Computed values

Q: What does PBEsol give for anti-NiAs-type niobium nitride(10-10) (5.1-Å-thick slab)?
A: The density of states within about 0.2 eV of the Fermi level is 0.772 states/eV per atom.

Task: estimate the PBEsol result for ordered Zr0.5Ti0.5Si(010) (Pmn21) (20.1-Å-thick slab).
Answer: density of states within about 0.2 eV of the Fermi level 0.477 states/eV per atom

Task: estimate the r²SCAN result for niobium monoxide (NbO) (Pm-3m).
Answer: density of states within about 0.2 eV of the Fermi level 0.329 states/eV per atom

Q: What does r²SCAN give for a (001)-oriented surface of potassium (K) (Im-3m) (13.0-Å-thick slab)?
A: The density of states within about 0.2 eV of the Fermi level is 0.762 states/eV per atom.

Q: What does WC give for Cu2TlS2(101) (I4/mmm) (7.1-Å-thick slab)?
A: The density of states within about 0.2 eV of the Fermi level is 0.442 states/eV per atom.

Q: What does PBEsol give for TiMoN2 (P-6m2)?
A: The density of states within about 0.2 eV of the Fermi level is 0.600 states/eV per atom and the mean Fermi velocity is 2.564 10⁵ m/s.

Q: What does r2SCAN+D3(BJ)-ATM give for the (001) surface of Mo4GaS8 (F-43m) (14.5 Å film)?
A: The density of states within about 0.2 eV of the Fermi level is 0.263 states/eV per atom, the spin polarisation near the Fermi level is -43.80 % and the largest spin moment on one atom is 0.179 μB.

Q: What does PW91 give for CrB-type ZrNi?
A: The density of states within about 0.2 eV of the Fermi level is 0.699 states/eV per atom and the mean Fermi velocity is 3.080 10⁵ m/s.

Q: What does r²SCAN give for a (100)-oriented surface of dinickel boride (Ni2B) (I4/mcm) (7.4-Å-thick slab)?
A: The density of states within about 0.2 eV of the Fermi level is 0.663 states/eV per atom.

Task: estimate the PBE result for Fe2Ni3 (C2/m).
Answer: density of states within about 0.2 eV of the Fermi level 0.995 states/eV per atom, spin polarisation near the Fermi level -67.17 % and largest spin moment on one atom 2.609 μB

Q: What does PBEsol give for RhAl3(110) (P4/mmm) (4.0-Å-thick slab)?
A: The density of states within about 0.2 eV of the Fermi level is 0.570 states/eV per atom.

Q: What does PBE give for a (110)-oriented surface of trichromium silicide (Cr3Si) (Fm-3m) (4.0-Å-thick slab) (remark: doubtful)?
A: The density of states within about 0.2 eV of the Fermi level is 0.681 states/eV per atom, the spin polarisation near the Fermi level is 28.27 % and the largest spin moment on one atom is 2.027 μB.

Task: estimate the WC+SOC result for the (001) surface of rock-salt HfC (Fm-3m) (11.6 Å film).
Answer: density of states within about 0.2 eV of the Fermi level 0.156 states/eV per atom

Q: What does PBE give for KIn4(100) (I4/mmm) (4.9-Å-thick slab) (remark: doubtful)?
A: The density of states within about 0.2 eV of the Fermi level is 0.472 states/eV per atom.

Q: What does PW91 give for a (11-20)-oriented surface of barium disilicide (BaSi2) (P6/mmm) (10.3-Å-thick slab)?
A: The density of states within about 0.2 eV of the Fermi level is 0.316 states/eV per atom.

Task: estimate the PBE result for fluorite-type PtSn2(111) (Fm-3m) (11.2-Å-thick slab).
Answer: density of states within about 0.2 eV of the Fermi level 0.413 states/eV per atom

Task: estimate the RPBE+D3 result for the (111) surface of Al (Fm-3m) (13.8 Å film).
Answer: density of states within about 0.2 eV of the Fermi level 0.442 states/eV per atom

Task: estimate the PBEsol result for TaMo3N4(010) (C2/m) (4.3-Å-thick slab).
Answer: density of states within about 0.2 eV of the Fermi level 0.615 states/eV per atom

Task: estimate the PBE result for Fe3Ni2(001) (C2/m) (16.5-Å-thick slab).
Answer: density of states within about 0.2 eV of the Fermi level 0.908 states/eV per atom, spin polarisation near the Fermi level -56.21 % and largest spin moment on one atom 2.740 μB

Q: What does PBE+SOC give for a nanosheet of ordered Zr0.5Ti0.5Se2 (P2/m) (3-layer-thick film) (remark: doubtful)?
A: The density of states within about 0.2 eV of the Fermi level is 0.184 states/eV per atom.

Task: estimate the PBE result for Ti3NbN4(110) (P4/mmm) (10.8-Å-thick slab).
Answer: density of states within about 0.2 eV of the Fermi level 0.431 states/eV per atom

Task: estimate the PBE result for AlBNP(010) (Cm) (4.6-Å-thick slab).
Answer: density of states within about 0.2 eV of the Fermi level 0.303 states/eV per atom

Task: estimate the r²SCAN result for the (11-20) surface of beta-MoB2 (R-3m) (9.1 Å film).
Answer: density of states within about 0.2 eV of the Fermi level 0.410 states/eV per atom

Q: What does PBE give for TiW2 (Cmmm)?
A: The density of states within about 0.2 eV of the Fermi level is 0.978 states/eV per atom.